Simulation summary

| Formula | Case | Theory | Remark | Initial-state Al 2p binding-energy shift caused by the defect (one atom 2.6 Å from the defect's centre) [eV] | Initial-state O 1s binding-energy shift caused by the defect (one atom 2.7 Å from the defect's centre, the lower in value of 2 sorts there) [eV] | Initial-state O 1s binding-energy shift caused by the defect (one atom 2.7 Å from the defect's centre, the higher in value of 2 sorts there) [eV] | Initial-state Al 2p binding-energy shift caused by the defect (one atom 2.8 Å from the defect's centre, the lower in value of 2 sorts there) [eV] | Initial-state Al 2p binding-energy shift caused by the defect (one atom 2.8 Å from the defect's centre, the higher in value of 2 sorts there) [eV] | Initial-state O 1s binding-energy shift caused by the defect (one atom 3.1 Å from the defect's centre, the lower in value of 2 sorts there) [eV] |
|---|---|---|---|---|---|---|---|---|---|
| Si(001)–Al2O3 interface | O vacancy (charge +2; 4.3 Å into the amorphous Al2O3 from the interface; nearest its centre are O at 1.4 Å, Al at 1.9 Å and Al at 2.0 Å) in a stack | PBEsol on HSE06 geometries | atoms' shifts narrowly missed their lab check; one small model of the interface; includes a wider rearrangement of the stack; an unsure alignment | 0.09 | 0.10 | 0.40 | 0.75 | 1.07 | 0.65 |